Calculated properties

r2SCAN + harmonic transition-state theory run on regular Hf–O bond, near-interface, HfO2 on Si(001), 1.7 Å into the amorphous HfO2 from interface 1, the upper (001) face of Si against HfO2, total charge 0, reaction: among the atoms of Hf-O + HF, a step that breaks Si-O, O-Hf, O-H and Hf-F and forms Si-F, O-H and O-Hf (remark: one path at one site in one model; a more direct path may be much lower; an end point may not be fully relaxed; only H's modes are counted; no tunnelling; not checked against measurements) finished: kinetic isotope effect on the forward rate, hydrogen over deuterium (at 125 °C) = 1.2, kinetic isotope effect on the forward rate, hydrogen over deuterium (at 400 °C) = 1.2, kinetic isotope effect on the reverse rate, hydrogen over deuterium (at 125 °C) = 1.4, kinetic isotope effect on the reverse rate, hydrogen over deuterium (at 400 °C) = 1.4
r2SCAN + harmonic transition-state theory run on near-interface Ga dangling bond with three N back-bonds at Al2SiO5/GaN(0001), 0.9 Å into the GaN from interface 1, the Ga face, (0001), of GaN against Al2SiO5, total charge 0, reaction: among the atoms of Ga• + H2, a step that breaks H-H and forms Ga-H (remark: one path at one site in one model; a more direct path may be much lower; only H's modes are counted; no tunnelling; not checked against measurements) finished: kinetic isotope effect on the forward rate, hydrogen over deuterium (at 125 °C) = 4.4, kinetic isotope effect on the forward rate, hydrogen over deuterium (at 400 °C) = 2.6
r2SCAN + harmonic transition-state theory run on Ge_2Si≡Ge• centre near the interface of SiO2 on relaxed Si0.25Ge0.75(001), 0.5 Å into the Si0.25Ge0.75 from interface 2, total charge 0, reaction: Ge-H + HF → Ge-F + H2 (remark: one path at one site in one model; only H's modes are counted; no tunnelling; not checked against measurements) finished: kinetic isotope effect on the forward rate, hydrogen over deuterium (at 125 °C) = 3.3, kinetic isotope effect on the forward rate, hydrogen over deuterium (at 400 °C) = 2.2
r2SCAN + harmonic transition-state theory run on silicon dangling bond with back bonds to two oxygen atoms and one silicon atom near the interface of SiO2 with Si0.75Ge0.25(110) strained to match the silicon lattice, 1.4 Å into the amorphous SiO2 from interface 1, total charge 0, reaction: Si-Cl + H2O → Si-OH + HCl (remark: one path at one site in one model; a higher saddle may be missing; only H's modes are counted, with one too many at the saddle; no tunnelling; not checked against measurements) finished: kinetic isotope effect on the forward rate, hydrogen over deuterium (at 125 °C) = 1.0, kinetic isotope effect on the forward rate, hydrogen over deuterium (at 400 °C) = 1.0, kinetic isotope effect on the reverse rate, hydrogen over deuterium (at 125 °C) = 0.5, kinetic isotope effect on the reverse rate, hydrogen over deuterium (at 400 °C) = 0.7